1. MgGaAlSe2STe in P1: PBEsol+D3(BJ) ΔE_mix vs. P1 MgGaAlSe3Te and P1 MgGaAlS3Te 1.002 meV per atom